First-principles data

MoP₂ [Cmc2₁]
functional: r2SCAN+rVV10
E_form: -0.58 eV per atom